Q: What does LDA give for ε-Ag3Sn?
A: The density of states within about 0.2 eV of the Fermi energy is 0.270 states/eV per atom.

Task: estimate the PBE result for PdNi6Al in P4/mmm, no. 123 ((001)-plane biaxial strain: +1.6%).
Answer: density of states within about 0.2 eV of the Fermi energy 1.283 states/eV per atom, DOS spin polarization near E_F -56.04 % and maximum local spin moment 0.463 μ_B

Task: estimate the PBE result for Laves phase KBi2 (remark: doubtful).
Answer: density of states within about 0.2 eV of the Fermi energy 0.631 states/eV per atom

Task: estimate the LDA result for V3GeN in Cmcm, no. 63 (at p = 5 GPa).
Answer: density of states within about 0.2 eV of the Fermi energy 0.750 states/eV per atom

Task: estimate the PBE+D3(BJ) result for NbWN2Cl2 in Cm, no. 8 ((100)-plane biaxial strain: -1.2%).
Answer: density of states within about 0.2 eV of the Fermi energy 0.319 states/eV per atom, strain energy 5.725 meV atom⁻¹ and avg. in-plane stress (+ = tension) -4.904 GPa

Task: estimate the PW91 result for MgPbPAs in R3m.
Answer: density of states within about 0.2 eV of the Fermi energy 0.205 states/eV per atom and average Fermi velocity 3.058 10⁵ m/s

Q: What does r2SCAN give for NbN in P6_3mc, no. 186?
A: The density of states within about 0.2 eV of the Fermi energy is 0.253 states/eV per atom and the average Fermi velocity is 3.275 10⁵ m/s.

Task: estimate the LDA result for a two-dimensional crystal of Zr2S3Se (constrained to the Mo2S3Se lattice).
Answer: density of states within about 0.2 eV of the Fermi energy 0.389 states/eV per atom

Q: What does r2SCAN give for La2AlAs3 in P-6m2, no. 187 (at p = 1.5 GPa)?
A: The density of states within about 0.2 eV of the Fermi energy is 0.388 states/eV per atom.

Task: estimate the revPBE result for Hf2CN in R-3m, no. 166 (+1.5% strain along [0001], no Poisson relaxation).
Answer: density of states within about 0.2 eV of the Fermi energy 0.227 states/eV per atom

Task: estimate the LDA result for Li2AuAgSn2 in P-6m2, no. 187 ((0001)-plane biaxial strain: +2%).
Answer: density of states within about 0.2 eV of the Fermi energy 0.271 states/eV per atom, strain energy 7.891 meV atom⁻¹ and avg. in-plane stress (+ = tension) 3.121 GPa

Task: estimate the PBE result for fluorite-type CoSi2 (at p = 6 GPa).
Answer: density of states within about 0.2 eV of the Fermi energy 0.327 states/eV per atom and average Fermi velocity 7.723 10⁵ m/s

Q: What does PBE+D3(BJ) give for TaReS2Se2 in P3m1, no. 156?
A: The density of states within about 0.2 eV of the Fermi energy is 0.751 states/eV per atom.

Task: estimate the r2SCAN result for GdTiGe in I4/mmm, no. 139 ((001)-plane biaxial strain: -1%).
Answer: density of states within about 0.2 eV of the Fermi energy 0.360 states/eV per atom, DOS spin polarization near E_F 25.65 % and maximum local spin moment 7.038 μ_B

Q: What does RPBE give for Pt2Si3 in P6_3/mmc, no. 194 ((0001)-plane biaxial strain: +0.8%)?
A: The density of states within about 0.2 eV of the Fermi energy is 0.316 states/eV per atom, the strain energy is 1.961 meV atom⁻¹ and the avg. in-plane stress (+ = tension) is 2.389 GPa.

Task: estimate the LDA result for Sc3CoBC3 in Cm, no. 8 (-0.75% strain applied along the [100] axis).
Answer: density of states within about 0.2 eV of the Fermi energy 0.484 states/eV per atom, strain energy 0.670 meV atom⁻¹ and uniaxial stress σ (positive in tension) -2.139 GPa